Calculated properties

We ran ωB97M(2)//PBE0-D3(BJ) on the gas-phase reaction Si(NCO)4 + HF → SiF(NCO)3 + HNCO (remark: not checked against measurements) and found that its reaction enthalpy ΔHr at T = 298 K is -47.7 kJ mol⁻¹.

When an O atom (bonded to 3 Zn; 3.74 Å from the defect) at an O vacancy (charge +2; the missing O was bonded to 1 In and 3 Zn; nearest metals Zn at 1.9 Å, In at 2.6 Å, Zn at 2.7 Å, Zn at 2.7 Å and Zn at 3.1 Å) in amorphous ternary oxide containing indium and zinc in a mole ratio of 1 to 3 is calculated with LAK on r2SCAN geometries (remark: such values missed their lab check; a learned potential made the glass), the ¹⁷O quadrupole coupling C_Q (eQV_zz/h) is 3.58 MHz.

When the reaction Ru(EtCp)(dmpd)* → Ru(dmpd)* + (EtCp)* on Ru(0001) precovered with 7.5 O per nm² (1.59 nm² cell, dmpd: 2,4-dimethylpentadienyl) is calculated with harmonic transition-state theory on RPBE//rev-vdW-DF2 (remark: any barrier to entering the layer is left out; DFT didn't follow the whole path; may be too fast, as any rise to the separated fragments isn't counted), the common logarithm of the reaction probability per surface collision from the gas phase at 300 °C, layer blocking not included is -23.2.

We ran binary-encounter-Bethe (BEB) theory on Hartree-Fock orbitals with an ωB97M-V threshold on gaseous In(NCO) (name: (isocyanato)indium) (remark: not checked against measurements) and found that its electron-impact ionization rate constant (Maxwellian EEDF, Te = 2 eV) is 2.5e-16 m³/s, its electron-impact ionization rate constant (Maxwellian EEDF, Te = 3 eV) is 1.9e-15 m³/s, its electron-impact ionization rate constant (Maxwellian EEDF, Te = 5 eV) is 1.1e-14 m³/s and its electron-impact ionization rate constant (Maxwellian EEDF, Te = 10 eV) is 5.5e-14 m³/s.

We ran ωB97M-V//ωB97X-D3(BJ) on the gas-phase release of a singly charged oxygen cation from CrOF₃⁺ to form CrF₃ (remark: not checked against measurements; unsure, as CCSD(T) disagrees; the double hybrid and the other functionals disagree) and found that its dissociation energy D_0 is 5.64 eV.

We ran r2SCAN on the (Oᵢ + Oᵢ) complex in 4H-SiC [#186] (4H polytype, charge 0, Cs symmetry, local vibrational mode: the 3rd highest of 4, mostly of atoms other than the defect's O and O) (remark: may lie within the host's longitudinal optical band) and found that its vibrational frequency in the harmonic approximation is 995 1/cm and its harmonic LVM frequency ω with ¹³C instead of ¹²C at one C neighbor 1.39 Å from the defect O atom is 967 1/cm.

When the gas-phase dissociative electron attachment e⁻ + Ta(O)H(OiPr)2 → TaH(OiPr)2 + O⁻ is calculated with PBE0-D3(BJ)//ωB97X-D3(BJ) (remark: not checked against measurements; a ground state's spin is unsure), the thermodynamic threshold (T = 0 K) is 6.86 eV.

We ran rev-vdW-DF2 on Ti(HBr)NBr₂ adsorbed on the N/Ti-terminated TiN(100) surface (remark: a bond is so stretched that an adsorbate may be little more than its pieces; some starts fell apart, so it may be short-lived) and found that its net charge of the adsorbed species by Bader analysis is -0.78 e, its ΔWF on adsorption, 1.07 nm² per adsorbate is 0.90 eV and its maximum harmonic vibrational wavenumber of the adsorbate is 1585 1/cm.

We ran r2SCAN + transition-state theory with a kT/h prefactor on a regular O atom near the interface of amorphous Al2O3 on bixbyite In2O3(001) (5.2 Å into the amorphous Al2O3 from interface 1, total charge +1, reaction: among the atoms of O-H, a step that breaks Al-O, Al-O and O-H and forms In-O, Al-O, Al-O, Al-O and O-H) (remark: one path at one site in one model; a more direct path may be much lower; not checked against measurements) and found that its decadic logarithm of the forward rate constant in 1/s, corrected for zero-point energy, at 125 °C is -0.8, its decadic logarithm of the forward rate constant in 1/s, corrected for zero-point energy, at 400 °C is 5.0, its log10 of the backward rate constant in s⁻¹, including ZPE correction, at 125 °C is -7.4 and its log10 of the backward rate constant in s⁻¹, including ZPE correction, at 400 °C is 1.1.

We ran HSE06 on the point defect Nb_Y in cubic Y₂O₃ [#206] (at the 8a Wyckoff position, CN = 6 (O), d_avg = 2.28 Å, Δμi = 0 for all exchanged species, referenced to the pure elements) (remark: a hybrid suits this metal reservoir poorly; not checked against measurements) and found that its midgap formation energy is 1.91 eV, its q minimizing the formation energy E_f(q) at EF = Eg/2 above the VBM is 2 e, its E_f(q = +2, EF = E_VBM) is -3.74 eV, its E_f(q = +1, EF = E_VBM) is -0.13 eV, its E_f(q = 0, EF = E_VBM) is 4.34 eV and its E_f(q = -1, EF = E_VBM) is 9.39 eV.

When the (V_In + N_O) complex in InGaZnO₄ [#10] (no cation disorder, lowest-energy defect geometry at each charge) is calculated with DD-r2SCAN (remark: not checked against measurements), the relaxation volume ΔV_rel of the 0 charge state is 7.1 Å³.

When the Mn + Mn system (two neutral atoms in free space) (lowest-energy electronic solution found, vs. two non-interacting atoms) is calculated with scalar-relativistic LDA (remark: not checked against measurements), the interaction energy at a separation of 1.1 Å is 24.83 eV, the interaction energy at a separation of 1.2 Å is 11.32 eV, the interaction energy at a separation of 1.3 Å is 4.038 eV, the interaction energy at a separation of 1.4 Å is 0.436 eV, the interaction energy at a separation of 1.5 Å is -1.094 eV and the interaction energy at a separation of 1.6 Å is -1.502 eV.